crystal	symmetry	case	method	remark	result
gaseous InMe(OMe)	-	name: methoxo(methyl)indium	binary-encounter-Bethe (BEB) theory on Hartree-Fock orbitals with an ωB97M-V threshold	not checked against measurements	total electron-impact ionization cross section at 8 eV 0.0649 Å²; total electron-impact ionization cross section at 10 eV 0.371 Å²; total electron-impact ionization cross section at 12 eV 0.886 Å²; total electron-impact ionization cross section at 15 eV 1.94 Å²; total electron-impact ionization cross section at 20 eV 4.31 Å²; total electron-impact ionization cross section at 30 eV 7.66 Å²
gas-phase dissociative electron attachment e⁻ + Ir(acac)(CO)2 → Ir(acac)(CO)⁻ + CO	-	acac: acetylacetonato	ωB97M-V//ωB97X-D3(BJ)	not checked against measurements	thermochemical threshold energy at 0 K 1.25 eV
the gas-phase dissociative ionization e⁻ + RhH(PF3) → Rh(PF3)⁺ + H + 2 e⁻	-	-	CCSD(T)//ωB97X-D3(BJ)	not checked against measurements	thermochemical threshold energy at 0 K 10.74 eV
diamond cubic silicon	-	Mg_Si, q = -1, S = 1/2, approximately C_3v symmetry	r2SCAN on HSE06 geometries	-	net spin on all the Mg atoms 0.10 electrons; net spin on all the Si atoms 0.89 electrons
amorphous phase of InGaZnO4 (270 K/ps quench)	-	O atom (bonded to 2 In and 2 Zn; 3.73 Å from the defect) at an O vacancy holding two H (charge +2; as one H on metal and a hydroxyl; the missing O was bonded to 2 In and 1 Ga; nearest metals Ga at 1.8 Å, In at 2.4 Å, Zn at 2.9 Å, In at 3.0 Å and In at 3.7 Å)	r2SCAN	not checked against measurements; a learned potential made the glass; without the cell's charged background, about 0.2 eV higher per unit of positive charge; with the core hole its sign may differ	initial-state O 1s binding-energy shift (relative to its element's mean in the defect-free film) -0.36 eV; initial-state O 1s binding-energy shift (relative to the same atom without the defect) 0.21 eV
bare (0001) face of ruthenium	-	reaction Ru(cymene)(chd) → C16H21Ru* + H* (by C-H scission; Ru(cymene)(chd) = (1,3-cyclohexadiene)(p-cymene)ruthenium) at a full inhibitor layer of butanethiol (bound by BuSH → C4H9S* + ½ H2; 5.7 per nm²), less one molecule per cell,, 1.57 nm² supercell	optB88-vdW//r2SCAN+rVV10	not checked against measurements	reaction energy (from the separated reactants to the adsorbed products) -0.12 eV
zinc-blende InP	F-43m	vacancy of P, charge 0, spin 1/2, about D2d symmetry, nucleus: P with 4 In at 2.56 to 2.65 Å, 2.65 Å from the atom with the most spin, mean of 4 alike	HSE06	this charge is never the stable one; a mean over unlike nuclei or directions; the isotropic part lacks core polarization	principal ³¹P hyperfine value (smallest in size) -9.72 MHz; principal ³¹P hyperfine value (middle in size) -10.3 MHz; principal ³¹P hyperfine value (largest in size) -15.9 MHz
H interstitial in 1:4:1 (In:Ga:Zn) amorphous In-Ga-Zn oxide	-	structure 7, 174 atoms per cell	HSE06	a learned potential made the glass; the activation energy is too high, to judge by measurements	long-range migration barrier from the deepest site (charge +1) 1.30 eV
amorphous GaZnO_x (Ga/Zn = 1/1)	-	Ga atom (bonded to 4 O; 3.72 Å from the defect) at an O vacancy (charge +2; the missing O was bonded to 2 Ga and 2 Zn; nearest metals Ga at 1.8 Å, Ga at 2.4 Å, Zn at 2.5 Å, Zn at 2.8 Å and Zn at 2.8 Å)	r2SCAN	such values missed their lab check; a learned potential made the glass; includes a lasting rearrangement of the glass	quadrupole coupling C_Q of ⁷¹Ga -17.5 MHz; field-gradient asymmetry η 0.48
P42/nmc-phase Hf0.75Zr0.25O2 with 1.56% O-site vacancies left uncompensated	-	σ = 0, single SQS configuration, Hf24Zr8O63	r2SCAN+rVV10	this method missed its lab check; functionals disagree widely	mean static permittivity (at fixed strain) 68.8; lowest principal static permittivity (at fixed strain) 17.4; middle principal static permittivity (at fixed strain) 92.6; highest principal static permittivity (at fixed strain) 96.3
dissociation of adsorbed HCOOH into adsorbed HCOO and H on Mo(321)	-	-	rev-vdW-DF2	-	O-H distance in the transition state (breaking bond) 1.28 Å; magnitude of the transition state's imaginary frequency (rigid slab) 1369 cm-1; net Bader charge on the adsorbate in the transition state -1.26 e; zero-point correction to the forward barrier -0.21 eV
rhombohedral barium titanate	-	Cr_i	r2SCAN with HSE06 band edges	a lower state may be missing	zero phonon line (electron capture at charge +3) 2.27 eV; relaxation energy (electron capture at charge +3) 0.77 eV; mean phonon energy (electron capture at charge +3) 72 meV; lower bound on the Huang Rhys factor (electron capture at charge +3) 10.6; classical barrier to nonradiative capture (electron capture at charge +3) 0.74 eV; emission width at 300 K (electron capture at charge +3) 0.59 eV
MgCl2(10-14)	-	top Mg atom (originally bonded to 5 Cl) carrying 1 OiPr (the surface has 1 Cl fewer), 1.56 nm² surface cell	r2SCAN+rVV10	-	Bader charge of the Mg atom 1.74 e; total Bader charge of the ligands -0.89 e; outward displacement of the Mg atom -0.08 Å; length of the Mg atom's shortest bond to the surface 2.38 Å; number of the Mg atom's remaining bonds to the surface 4
OH_ads → H_ads + O_ads on O-precovered Rh(111), with 9.9 × 10^14 O atoms/cm² already on the surface	-	surface cell area 1.01 nm²	harmonic transition-state theory on optB88-vdW//rev-vdW-DF2	the same calculation in rev-vdW-DF2 missed its lab check on clean surfaces' barriers; the layer rearranges into a higher form than its reference, and a lower one may exist; the search may have missed a lower arrangement of the layer	log10 of the forward rate constant in s⁻¹ (200 °C) -0.5; log10 of the forward rate constant in s⁻¹ (300 °C) 1.9; log10 of the forward rate constant in s⁻¹ (400 °C) 3.6
a free-standing (110) film of 8 cation layers cut from tetragonal (P42/nmc) Hf0.5Zr0.5O2	-	indexed on a 3.6 × 3.6 × 5.2 Å cell, Hf and Zr in alternate planes, in-plane lattice relaxed, with areas as cut, bare	r2SCAN+rVV10	not checked against measurements	mean bond length in cation layer 1 (counted from the surface, mean of both faces) 2.054 Å; mean bond length in cation layer 2 (counted from the surface, mean of both faces) 2.130 Å; mean bond length in cation layer 3 (counted from the surface, mean of both faces) 2.154 Å; mean bond length in cation layer 4 (counted from the surface, mean of both faces) 2.154 Å
polar orthorhombic (Pca21) ZrO2	-	(111) film at -3% biaxial strain, single domain, axis 1 the long one and 3 along the polarization as counted from fluorite	r2SCAN+rVV10	not checked against measurements	elastic constant C11 445 GPa; elastic constant C22 403 GPa; elastic constant C33 358 GPa; elastic constant C23 131 GPa; elastic constant C13 141 GPa; elastic constant C12 193 GPa